Simulation summary

formula, space group, method, 450 nm reflectance [%], 550 nm reflectance [%], 633 nm reflectance [%], 650 nm reflectance [%]
Co2PrAs2, I4/mmm, r2SCAN, 40, 43, 46, 47